Computed values

[r2SCAN+rVV10] R-3m PtCoO2(0001) on Pm-3n Nb3Ge(100), fit 3: work of separation per unit area = 6.23 J m-2, closest atomic contact across the interface = 2.37 Å, ΔΦ (PtCoO2 relative to Nb3Ge) = 1.48 eV
[r2SCAN+rVV10 with HSE06 band edges] ruthenium aluminide (110) contact on titanium dioxide (101) [I41/amd] (remark: this method failed a lab check: a barrier's change between two metals on one substrate): electron Schottky barrier = 0.235 eV, hole Schottky barrier = 3.36 eV
[DFT (r2SCAN)] silver in copper: sensitivity of stacking-fault energy to solute concentration = -1.00 mJ/m² per at.%, stacking-fault energy γSF of the unalloyed metal = 51.1 mJ/m², lattice volume expansion per solute atom = 6.21 Å³
[r2SCAN+rVV10] I4/mmm WSi2(110) on Pm-3m SrTiO3(110) (remark: this method failed a lab check: work of separation): work of separation per unit area = 1.38 J m-2
[HSE06+SOC] junction between InxGa1−xAs (x = 0.4375) and InxAl1−xAs (x = 0.3125), strained to In0.375Al0.625As (001): conduction band offset Ec(In0.3125Al0.6875As) − Ec(In0.4375Ga0.5625As) = 0.768 eV, valence band offset Ev(In0.4375Ga0.5625As) − Ev(In0.3125Al0.6875As) = 0.347 eV, theoretical band gap Eg of In0.4375Ga0.5625As = 0.719 eV, theoretical band gap Eg of In0.3125Al0.6875As = 1.83 eV
[r2SCAN+rVV10] Fm-3m Ag(111) on P63/mmc Lu(0001): work of separation per unit area = 2.74 J m-2, closest atomic contact across the interface = 2.74 Å, ΔΦ (Ag relative to Lu) = 0.900 eV
[r2SCAN+rVV10 with HSE06 band edges] titanium nitride (100) contact on potassium bismuth sulfide (10-14) (remark: this method failed a lab check: a barrier's change between two metals on one substrate): electron Schottky barrier = -0.0374 eV, hole Schottky barrier = 1.73 eV
[r2SCAN+rVV10] nickel carbide (01-12)/lithium antimonide (110) stack, lattice match 2: closest atomic contact across the interface = 2.42 Å, interface dipole Δ = 0.496 eV
[r2SCAN+rVV10 with HSE06 band edges] silver chloride (100) covered by calcium fluoride (110), lattice match 4: valence band offset Ev(CaF2) − Ev(AgCl) = -3.37 eV, conduction band offset Ec(CaF2) − Ec(AgCl) = 3.76 eV
[r2SCAN+rVV10 with HSE06 band edges] Th2N2Te(101) covered by calcium sulfide (100), lattice match 2: valence band offset Ev(CaS) − Ev(Th2N2Te) = -1.38 eV, conduction band offset Ec(CaS) − Ec(Th2N2Te) = -0.0314 eV
[r2SCAN+rVV10] Fm-3m Au(111) on Fm-3m Ag(111): work of separation per unit area = 2.47 J m-2, closest atomic contact across the interface = 2.89 Å, ΔΦ (Au relative to Ag) = 0.815 eV
[DFT (r2SCAN)] Co3Ni5 in P2/m, no. 10: crystallographic density Dx = 9.22 g/cm3, formation energy with respect to competing phases = 17 meV per atom, energy of cohesion = 4.68 eV atom⁻¹, electronic density of states at the Fermi level N(EF) = 0.89 per eV per atom
[r2SCAN+rVV10] P21/c NdPO4(010) on Cmce P(010): work of separation per unit area = 0.343 J m-2, closest atomic contact across the interface = 3.01 Å, interface dipole Δ = 0.197 eV
[r2SCAN+rVV10 with HSE06 band edges] C2/m Ni3Sn4(100) on Pnnm InS(100) (remark: this method failed a lab check: a barrier's change between two metals on one substrate): electron Schottky barrier = 0.129 eV, hole Schottky barrier = 1.76 eV
[r2SCAN+rVV10 with HSE06 band edges] tetragonal lead titanate (100) covered by zinc selenide (110): valence band offset Ev(ZnSe) − Ev(PbTiO3) = 0.467 eV, conduction band offset Ec(ZnSe) − Ec(PbTiO3) = -0.0485 eV
[r2SCAN+rVV10] Re20Zn3Al7 in P4/mmm, no. 123, partner: MgO(001), face: (0 0 1): r2SCAN+rVV10 work of adhesion to MgO(001) = 2.85 J m-2, ratio of work of adhesion to work of cohesion for the interface with MgO(001) (DFT, r2SCAN+rVV10) = 0.56
[r2SCAN+rVV10 with HSE06 band edges] Fm-3m TiN(100) on I4/mmm Sr3Ti2O7(001) (remark: this method failed a lab check: a barrier's change between two metals on one substrate): electron Schottky barrier = 0.190 eV, hole Schottky barrier = 3.26 eV
[r2SCAN+rVV10] palladium ditelluride (0001)/lithium telluride (111) stack: closest atomic contact across the interface = 2.84 Å, interface dipole Δ = 0.764 eV
[r2SCAN+rVV10 with HSE06 band edges] F-43m GaAs(110) on Fd-3m ZnGa2O4(110): valence band offset Ev(GaAs) − Ev(ZnGa2O4) = 3.33 eV, conduction band offset Ec(GaAs) − Ec(ZnGa2O4) = 0.218 eV
[r2SCAN+rVV10] gallium(010)/1L tin selenide contact (remark: the sheet didn't stay whole): unrelaxed work of adhesion = 0.933 J m-2, interfacial separation d_int = 2.56 Å, contact work function = 4.76 eV, vacuum level shift on adding the 2D layer = -0.657 eV
[DFT (PBEsol)] NaTh2B3N6 in C2/c: theoretical bandgap = 1.6 eV
[r2SCAN+rVV10] tin disulfide/germanium monosulfide van der Waals heterostructure: Eb = 15.4 meV Å⁻², interface spacing = 3.29 Å, interface dipole Δ = 0.0714 eV
[r2SCAN+rVV10] Pbcn FeAl3Si2(001) on Pnma SrSnO3(010): closest atomic contact across the interface = 1.84 Å, interface dipole Δ = 1.88 eV
[r2SCAN+rVV10] tungsten carbide-structured tantalum nitride (10−10)–ruthenium(0001) interface: interface separation energy = 2.80 J m-2, work of adhesion Wad (at most 2γ_metal) = 2.80 J m-2, contact angle (CA) = 97.9 deg, equilibrium interface separation deq = 1.97 Å